Calculated properties

## Y2HfN3 in Immm
r2SCAN results
plasma frequency along the a axis: 5.3 eV
b-axis plasma energy: 5.5 eV
ħω_p,c: 5.1 eV